As measured, InAs (sphalerite, F-43m) has a band gap of 0.36 eV (at Γ). When B1 indium(III) arsenide is calculated with LAK, the calculated band gap is 0.0 eV.
When Mg2ZrGeN4 (space group P2/m) (on the lattice of Mg2ZrSnN4) is calculated with DFT-r2SCAN, the calculated band gap is 0.6 eV.
We ran MS0 on orthorhombic C14H8N2Se3 (space group #29) (under an applied pressure of 2 GPa) and found that its calculated band gap is 1.4 eV.
When orthorhombic PdGeS (space group #29) (+1.5% equibiaxial strain in (010), other strain components zero) is calculated with DFT (LDA) (remark: doubtful: the gap is so narrow that the bands may be crossed or inverted), the calculated band gap is 0.0 eV.
When Ag2NiGeSe4 (space group Pmn21) is calculated with DFT-HSE06 (remark: doubtful: it relaxed to a cell whose proportions differ from the given one's by over 8%), the calculated band gap is 0.3 eV.
When rhombohedral NaIn4I5 (space group #166) is calculated with PBEsol0, the calculated band gap is 2.2 eV.
When tetragonal PuNTe (space group #129) (+1% (001) biaxial strain) is calculated with DFT-HSE06, the calculated band gap is 0.0 eV.
We ran rSCAN on orthorhombic SrBF5 (space group #31) and found that its calculated band gap is 8.6 eV.